1. adsorbate-free W (110) facet, surface W atom (bonded to 10 W, and to Mo of the adsorbate; level with the adsorbate-free surface's top heavy atom; one of 2 alike) beside reacted MoOCl4 (split into Cl2Mo (on W), O (on W) and 2 × Cl (on W)), adsorption density 0.88 nm⁻²: RPBE ΔSCF on r2SCAN+rVV10 geometries (remark: its lab check passed, but had no case like this; other products may be lower) W 4f7/2 XPS peak position on a Fermi-referenced binding-energy scale calibrated with one measured line 30.92 eV, XPS chemical shift of W 4f7/2 from the substrate component -0.47 eV